{"compound": "WTaN2", "space_group": "No. 156", "system": "(11-20) slab, 9.2 Å thick layer", "method": "DFT (PBEsol)", "remark": "doubtful: it includes the strain energy of another functional's geometry", "surface energy [J/m²]": 1.51}
{"compound": "Sn8CuAu", "space_group": "No. 21", "system": "(100) slab, 6.4 Å thick layer", "method": "DFT (PBEsol)", "surface energy [J/m²]": 0.53}
{"compound": "ZnCd2S3", "space_group": "No. 119", "system": "(100) slab, 4.1 Å thick layer", "method": "DFT (PBE)", "surface energy [J/m²]": 0.29}
{"compound": "tetragonal WSi2", "system": "(100) slab, 9.7 Å thick layer", "method": "PET-OMat-S (machine-learned potential)", "surface energy [J/m²]": 2.56}
{"compound": "beta-ZrSi", "space_group": "Cmcm", "system": "(010) surface, 5.0 Å film", "method": "WC", "remark": "doubtful: it includes the strain energy of another functional's geometry", "surface energy [J/m²]": 1.89}
{"compound": "KO3Cl phase II", "space_group": "R3m", "system": "(11-20) surface, 5.7 Å film", "method": "DFT (PBE)", "remark": "doubtful: it includes the strain energy of another functional's geometry", "surface energy [J/m²]": 0.09}
{"compound": "SnBeAs2", "space_group": "No. 160", "system": "(11-20) slab, 6.0 Å thick layer", "method": "MACE-MPA-0+D3(BJ) (machine-learned potential)", "surface energy [J/m²]": 0.82}
{"compound": "WMoGe2Si2", "space_group": "Amm2", "system": "(010) surface, 7.0 Å film", "method": "revPBE", "remark": "doubtful: it includes the strain energy of another functional's geometry", "surface energy [J/m²]": 1.77}
{"compound": "Sn2Co", "space_group": "No. 140", "system": "(101) slab, 8.2 Å thick layer", "method": "DFT (PBE)", "remark": "doubtful: it includes the strain energy of another functional's geometry", "surface energy [J/m²]": 0.58}
{"compound": "CrTiN2", "space_group": "No. 123", "system": "(110) slab, 6.3 Å thick layer", "method": "DFT (PBE)", "surface energy [J/m²]": 1.11}
{"compound": "Ga2AlAsSb2", "space_group": "Imm2", "system": "(010) surface, 6.4 Å film", "method": "MACE-MPA-0 (machine-learned potential)", "surface energy [J/m²]": 0.47}
{"compound": "wurtzite AlN", "space_group": "No. 186", "system": "(10-10) slab, 10.8 Å thick layer", "method": "DFT (r2SCAN)", "surface energy [J/m²]": 2.41}